compound; case; method; remark; p-projected spin magnetization within the atom's PAW sphere [electrons]
monoclinic hafnium oxide; Ta-Si pair (Ta_Hf–Si_Hf), charge 0, spin 1/2, about C1 symmetry, nucleus: O with 1 Si at 1.70 Å and 2 Hf at 2.13 Å, 1.7 Å from the atom with the most spin; HSE06; -; 0.032
m-zirconia; O-site S (S_O), charge +1, spin 1/2, on the O site with 3 Zr at a mean 2.09 Å, about C1 symmetry, nucleus: O with 3 Zr at 2.07 to 2.25 Å and 1 S at 2.34 Å, 2.34 Å from the atom with the most spin; HSE06; this charge is never the stable one; 0.239